Computed values

* PtRuCa2N in #123: r²SCAN ħω_p (intraband, unscreened) 6.18 eV, minimum unscreened plasma energy over polarizations 5.77 eV, energy of the lowest plasmon mode 11.91 eV, −Re(ε)/Im(ε) at a wavelength of 633 nm 1.4, solar absorptance of an opaque sample 29 %, VLT (10 nm film) 47 %